Calculated properties

Q: What does rev-vdW-DF2 give for PbSnNF [Amm2]?
A: The formation energy is -0.58 eV per atom.

Task: estimate the SevenNet-l3i5 (machine-learned potential) result for La6ZnPbC2 [P4/mmm].
Answer: formation energy -0.32 eV per atom